ωB97M-V//ωB97X-D3(BJ) run on gaseous PMe(iPr), name: isopropyl(methyl)phosphorus (remark: not checked against measurements) finished: adiabatic electron affinity = 0.78 eV
r2SCAN meta-GGA run on Cu (space group Fm-3m), interstitial O paired with F substituting for Cu, pair at 2.48 Å in a cell of 108 lattice sites, no bridging host atoms, 5 Cu in the first shell of O finished: change in relaxation volume upon pair formation = -1.2 Å³, largest displacement among the host lattice atoms = 0.15 angstrom, QTAIM atomic charge q(F) = -0.74 e, d_min(F-Cu) = 2.14 angstrom, F off-site displacement = 0.80 angstrom, QTAIM atomic charge q(O) = -1.08 e
DD-PBE0 run on substitutional nitrogen impurity (N_O) in amorphous In-Ga-Zn-O of composition In:Ga:Zn = 1:1:4, in place of an O atom that was bonded to four Zn atoms at 1.99, 2.03, 2.04 and 2.09 Å (remark: a learned potential made the glass; not checked against measurements, and a related check on crystals missed; a single hole may be bound too weakly; one site in one model) finished: defect correlation energy U_eff = -0.13 eV
TASK run on V_O near the interface of orthorhombic Hf0.5Zr0.5O2 with its (100) face on amorphous SiO2, z = 5.7 Å into a-SiO2 (z = 0 at interface 1), bonding neighbors: 2 Si (remark: one site in one model; a metastable level in HSE06; includes a wider rearrangement of the stack; not converged with the cell's size; the same calculation in HSE06 missed its lab check) finished: trap level E_t(+2/+1) referenced to E_V of orthorhombic Hf0.5Zr0.5O2 = 2.92 eV, trap level E_t(+1/0) referenced to E_V of orthorhombic Hf0.5Zr0.5O2 = 3.31 eV
harmonic transition-state theory on rev-vdW-DF2 run on SiH3F* → SiH3* + F* on Mo(110) (remark: this method missed its lab check on barriers; it probably has a faster way to split) finished: log10 of the forward rate constant in s⁻¹ at 200 °C = -1.1, log10 of the forward rate constant in s⁻¹ at 300 °C = 1.3, log10 of the forward rate constant in s⁻¹ at 400 °C = 3.0, log10 of the backward rate constant in site⁻¹ s⁻¹ at 300 °C and unit coverages = 2.3, common logarithm of the reaction probability per molecule striking the surface from the gas at 300 °C = 0.0
r2SCAN+rVV10 run on amorphous CaMgSi2O6, reaction Ca-O + H2O → Ca-OH + H-O of one molecule with one Ca-O bond, at one 2.36 Å bond picked as typical, with the attacked Ca bonded to 6 O, and the leaving O to 1 Si, 1 Mg and 1 Ca at angles of 104° and 129° to the bond (remark: barely checked against measurements; a learned potential made the glass; other bonds change too; probably about 0.2 eV too low, to judge by coupled cluster on molecules; the search is unsure in glasses with a metal; the attacked bond doesn't fully break) finished: ΔE‡ (relative to the separated gas molecule and glass) = 0.91 eV, barrier height from the molecule's lowest-energy configuration adjacent to the bond = 1.98 eV
r2SCAN with semicore states run on low-density a-InGaZnO4 (ρ = 5.24 g/cm³), Zn atom (bonded to 4 O at 1.87 to 2.24 Å), pristine, quenched model 1 (remark: such values missed their lab check; a learned potential made the glass) finished: C_Q (e²qQ/h) of ⁶⁷Zn = 31.5 MHz
RPBE run on ScNi2In (space group Fm-3m) (remark: not checked against measurements) finished: S_F, summed over both spins = 32.2 Å⁻², Fermi velocity averaged over the Fermi surface = 5.10 ×10⁵ m/s, density of states at the Fermi level = 0.640 states/(eV atom)
GGA-PBEsol run on CuAl2 (space group I4/mcm), randomly distributed substitutional Al on Cu sites, concentration 19% on the copper sublattice, 6.2 per 100 sites overall finished: closest Cu···Cu contact = 2.41 angstrom, d_min(Cu–Al) = 2.37 angstrom, closest Al···Al contact = 2.53 angstrom
r2SCAN + T-matrix and Boltzmann transport run on wurtzite GaN (space group P63mc), Mn on Ga's site, neutral, 4 unpaired electrons, 1e20 defects/cm³, 300 K, relaxation-time approximation (remark: this method missed its lab check; leaves out scattering by the defect's spin or reorientation) finished: ν at 50% cumulative κ_L = 2.6 THz, phonon mean-free-path threshold below which 50% of heat conduction occurs = 280 nm
GGA-PBEsol run on polar orthorhombic Hf0.5Zr0.5O2 (space group 29) with cation-site Ca at 3.12% and compensating O vacancies on 1.56% of the O sublattice, (001) film, 0% epitaxial strain, one Zr16Hf15CaO63 SQS supercell (remark: not checked against measurements) finished: average clamped static dielectric constant = 24.3, static dielectric constant perpendicular to the film plane at constant strain = 25.6, average ion-clamped dielectric constant ε_∞ = 5.26, ε_11^S (static, a = long axis) = 21.2, low-frequency dielectric constant along [010], clamped cell = 26.1, polar-axis (c) static dielectric constant, strain-clamped = 25.6
HSE06 hybrid DFT run on diamond cubic Si, Ag(Si), charge 0, spin 1/2, about Cs symmetry, nucleus: Ag with 4 Si at 2.45 to 2.48 Å, part of the defect, 2.47 Å from the atom with the most spin (remark: not the lowest state that a search found; not HSE06's ground state; may be spin-contaminated; sensitive to the k-mesh) finished: spin density integrated over the atom's Voronoi cell = 0.155 electrons, l = 0 projected spin population in the atom's PAW sphere = -0.003 electrons, net p-electron spin within the atom's projector augmented-wave sphere = 0.028 electrons, N_d↑ − N_d↓ in the atom's PAW sphere = 0.028 electrons